Within PBEsol, MgCd2HgTe4 (Cm) is found to have a hole effective mass (harmonic mean over directions) of 0.163 m₀.

Within GLLB-SC, Ca₄NSbBr₂ (I-4m2) (remark: doubtful) is found to have a hole effective mass (harmonic mean over directions) of 1.018 m₀.

Within PBE, HfZr3O8 (P-4m2) (-0.8% biaxial strain in the (001) plane) is found to have a hole effective mass (harmonic mean over directions) of 1.243 m₀, an elastic strain energy of 2.537 meV per atom and an average in-plane normal stress (+ tensile, − compressive) of -4.509 GPa.

Within AM05, AgLi₃H₈N₄ (I-4) (+3% equibiaxial strain in (001), other strain components zero) is found to have a hole effective mass (harmonic mean over directions) of 2.646 m₀, an elastic strain energy of 2.314 meV per atom and an average in-plane normal stress (+ tensile, − compressive) of 1.303 GPa.

Within PBEsol, CsKAgBiBr₆ (F-43m) ((110) plane strained biaxially by +0.75%) is found to have a hole effective mass (harmonic mean over directions) of 0.341 m₀, an elastic strain energy of 0.386 meV per atom and an average in-plane normal stress (+ tensile, − compressive) of 0.260 GPa.

Within PBEsol, LaYH6O6 (P-6) (on the lattice of YInH6O6) is found to have a hole effective mass (harmonic mean over directions) of 0.977 m₀.

Within LDA, Tl₃AsS₃ (R3m) ((11-20) plane strained biaxially by +1%) is found to have a hole effective mass (harmonic mean over directions) of 0.370 m₀.

BiAl₃O₆ (Pm) was studied in PBEsol, where its hole effective mass (harmonic mean over directions) equals 1.177 m₀.

GeSi₁₃ (R3m) was studied in GFN1-xTB (tight binding), where its hole effective mass (harmonic mean over directions) equals 0.295 m₀, its polycrystalline shear modulus in the Voigt-Reuss-Hill approximation equals 45.82 GPa, its Young's modulus (Voigt–Reuss–Hill average) equals 116.2 GPa, its elastic constant C11 equals 151.4 GPa and its elastic constant C12 equals 53.12 GPa.

Rb2Ni3S4 (Fmmm) was studied in LAK (remark: doubtful), where its hole effective mass (harmonic mean over directions) equals 1.865 m₀.

Within PBE, GeSi₂N₄ (Pm) (+1.6% equibiaxial strain in (001), other strain components zero) is found to have a hole effective mass (harmonic mean over directions) of 1.164 m₀, an elastic strain energy of 8.566 meV per atom and an average in-plane normal stress (+ tensile, − compressive) of 7.587 GPa.

Within PBEsol, CdMgSSe (P3m1) is found to have a hole effective mass (harmonic mean over directions) of 0.361 m₀, a polycrystalline shear modulus in the Voigt-Reuss-Hill approximation of 15.85 GPa, a Young's modulus (Voigt–Reuss–Hill average) of 43.28 GPa, an elastic constant C11 of 77.24 GPa and an elastic constant C12 of 46.13 GPa.

ScGe₂SbTe₅ (P3m1) was studied in GLLB-SC, where its hole effective mass (harmonic mean over directions) equals 0.126 m₀.

Within r2SCAN, Al₂CO (aluminium monoxycarbide) (Ima2) (remark: doubtful: the gap is so narrow that the bands may be inverted) is found to have a hole effective mass (harmonic mean over directions) of 0.403 m₀.

In5Ga3Se8 (C2) was studied in AM05, where its hole effective mass (harmonic mean over directions) equals 0.304 m₀.

Within PW91, LuYAl₂O₆ (Fm-3m) is found to have a hole effective mass (harmonic mean over directions) of 0.737 m₀.